r2SCAN gives wurtzite Al0.67Sc0.33N doped with Ti (6.25% of cation sites), charge-compensated by cation vacancies (2.08% of cation sites) (0 GPa, Al28Sc16Ti3N48 quasirandom supercell, single configuration, one polar domain) (remark: the same calculation in r2SCAN+rVV10 missed its lab check) a piezoelectric coefficient d33 of 34.9 pm/V, a piezoelectric coefficient d31 of -11.6 pm/V, a piezoelectric coefficient d15 of -1.2 pm/V and an effective piezoelectric coefficient d33,f of a clamped film along c of 17.02 pm/V.
HSE06 gives wurtzite Al0.75Sc0.25N co-doped with Ca (8.33% of cation sites) and Zr (8.33% of cation sites) (0 GPa, Al28Sc12Zr4Ca4N48 quasirandom supercell, single configuration, one polar domain) (remark: the same calculation in r2SCAN+rVV10 missed its lab check) a piezoelectric coefficient d33 of 28.5 pm/V, a piezoelectric coefficient d31 of -10.4 pm/V, a piezoelectric coefficient d15 of -2.8 pm/V and an effective piezoelectric coefficient d33,f of a clamped film along c of 14.13 pm/V.